* Ca2SnBi6 [C2/m]: r2SCAN+rVV10 tin 5s occupation number per atom 1.8, occupied Sn 5s band center relative to the Fermi level -6.80 eV, tin 5p occupation number per atom 2.7, occupied Sn 5p band center relative to the Fermi level -2.55 eV, bismuth 6s occupation number per atom 1.9, occupied Bi 6s band center relative to the Fermi level -10.75 eV
* CrFe2Rh5 [Pbam]: DFT-r2SCAN μ_Cr -2.88 μ_B, μ_Fe 3.31 μ_B
* Zr8Cu [I4/mmm]: DFT-r2SCAN bandwidth of hyperbolic dispersion 0.00 eV, average interband dielectric loss factor ε″ over the 800–2500 nm band 57
* FeTa2 [P-3m1]: DFT-r2SCAN resistivity × MFP, worst axis 17.3 ×10⁻¹⁶ Ω m²
* Ga5ZnY [P4/mmm]: DFT-r2SCAN imaginary part of the dielectric constant due to interband transitions at 0.5 eV 138, imaginary part of the dielectric constant due to interband transitions at 0.75 eV 81, imaginary part of the dielectric constant due to interband transitions at 1 eV 58, imaginary part of the dielectric constant due to interband transitions at 1.25 eV 43, imaginary part of the dielectric constant due to interband transitions at 1.5 eV 36, imaginary part of the dielectric constant due to interband transitions at 2 eV 21
* RuSmSi [P4/nmm]: DFT-r2SCAN imaginary part of the dielectric constant due to interband transitions at 3 eV 8.8, imaginary part of the dielectric constant due to interband transitions at 5 eV 11
* Na3NpO4(OH)2·6H2O [C2/c]: r2SCAN+rVV10 shifted to the HSE06 gap photon energy hν at the 1 per micron onset of direct absorption 4.61 eV, computed absorption onset relative to the band gap 0.92 eV, photon energy hν at the 10 per micron onset of direct absorption 4.72 eV, α at 589 nm (direct transitions only) 0.00 per μm, η_max of an ideal 0.5 μm thick solar cell (direct transitions only) 0.1 %
* Ir4VY2Si3 [P-4m2]: DFT-r2SCAN E_form -1.08 eV per atom
* La5P4S [I4/mmm]: r2SCAN+rVV10 computed band gap 0.00 eV
* Np3CaRb4O12 [Im-3m]: DFT-r2SCAN net spin moment 0.00 μB per atom
* PbTcF6 [C2/m]: DFT-r2SCAN zz component of the Pb electric-field-gradient tensor in its principal axis system 5.17 ×10²¹ V/m², η of the EFG at Pb 0.52, zz component of the Tc electric-field-gradient tensor in its principal axis system -0.46 ×10²¹ V/m², η of the EFG at Tc 0.59, modulus of the technetium nuclear quadrupole coupling e²Qq/h 1.45 MHz, highest NQR transition frequency for Tc 0.234 MHz
* VNb5Ta4 [P4/mmm]: DFT-r2SCAN C11 245 GPa, C12 140 GPa, C13 138 GPa, C33 253 GPa, C44 37.3 GPa, C66 42.7 GPa
* ZrCrAs [P-62m]: DFT-r2SCAN Drude plasma energy ħΩ_p 1.85 eV, RMS Fermi velocity 1.75 ×10⁵ m/s, product of electrical resistivity ρ and carrier mean free path λ 32.4 ×10⁻¹⁶ Ω m², lowest plasma frequency ωp 1.35 eV, largest principal plasma frequency 2.57 eV, resistivity–mean free path product along the best axis 18.8 ×10⁻¹⁶ Ω m²
* CdHg2F8 [P-1]: r2SCAN+rVV10 zz component of the Cd electric-field-gradient tensor in its principal axis system 4.06 ×10²¹ V/m², η of the EFG at Cd 0.95
* SnIr2Sb [Pmc21]: DFT-r2SCAN imaginary part of the dielectric constant due to interband transitions at 0.5 eV 13, imaginary part of the dielectric constant due to interband transitions at 0.75 eV 15, imaginary part of the dielectric constant due to interband transitions at 1 eV 37, imaginary part of the dielectric constant due to interband transitions at 1.25 eV 31, imaginary part of the dielectric constant due to interband transitions at 1.5 eV 27, imaginary part of the dielectric constant due to interband transitions at 2 eV 19
* RuTlCl6 [R-3m]: r2SCAN+rVV10 n-type DOS effective mass 9.9 m_0, effective density of states in the conduction band at 300 K 7.8e+20 cm⁻³, energy distance to the next-lowest conduction band with the same spin orientation 0.00 eV, hole effective mass 1.7 m_0, valence band DOS mass 1.8 m_0, hole effective density of states (Nv) at 300 K 6e+19 cm⁻³
* Pd4Mn3Ge [I4/mmm]: DFT-r2SCAN R(450 nm) 55 %, R(550 nm) 54 %, R(633 nm) 57 %, R(650 nm) 58 %
* HgGeBr2 [R3m]: r2SCAN+rVV10 shifted to the HSE06 gap long-wavelength refractive index 2.53, high-frequency dielectric constant 6.39, refractive index at a wavelength of 589 nm 2.77, long-wavelength Δn 0.024, optical anisotropy Δn (589 nm) 0.045, photon energy hν at the 1 per micron onset of direct absorption 2.84 eV
* Sr4GeTe5 [I4]: r2SCAN+rVV10 computed minimum vertical band gap in the presence of SOC 2.30 eV
* Zn6IrSr2 [P-3m1]: DFT-r2SCAN R(450 nm) 59 %, R(550 nm) 61 %, R(633 nm) 60 %, R(650 nm) 61 %
* germanium tetrafluoride [I-43m]: r2SCAN+rVV10 zz component of the Ge electric-field-gradient tensor in its principal axis system 0.00 ×10²¹ V/m², zz component of the F electric-field-gradient tensor in its principal axis system 18.4 ×10²¹ V/m², η of the EFG at F 0.00
* AlLaRaO4 [P212121]: DFT-r2SCAN mean Bader effective charge QB of Ra 1.59 e, mean Bader effective charge QB of La 2.17 e, mean Bader effective charge QB of Al 2.53 e, mean Bader effective charge QB of O -1.57 e
* PtFeSb6 [C2/m]: DFT-HSE06 computed lowest direct bandgap 0.52 eV, computed energy gap including spin-orbit interaction 0.47 eV, computed minimum vertical band gap in the presence of SOC 0.53 eV
* RhAgF5 [C2/c]: DFT-r2SCAN NN Rh–F separation 1.91 Å, NN Ag–F separation 2.19 Å